DFT results

Compound; System; Theory; Remark; Vibrational frequency in the harmonic approximation [cm^-1]
low-cristobalite SiO2(101) (single-silanol coverage: 4.9 nm⁻²); "band of the bend of CH bonded to two C and Ru (the lower in wavenumber of 2 such; one mode per cell) at the reacting site after the step O-H* + Ru(EtCp)(dmpd) → O-Ru(dmpd)* + EtCpH (dmpd = 2,4-dimethylpentadienyl), cell area 1.6 nm²"; r2SCAN+rVV10; "such values missed their lab check in r2SCAN+rVV10; the product may have lower forms"; 934